DFT results

DFT (PBEsol) gives the Ba_Cs defect in CsCl2 (I4/mmm) (substituted fraction x = 1/10) a net spin magnetisation per cell of 1 μB and a largest single-site spin moment (m_max) of 0.418 μB.

r2SCAN meta-GGA gives the (010) surface of NaO (Immm) (9.7 Å film) an ionization potential (IP) of 4.0 eV.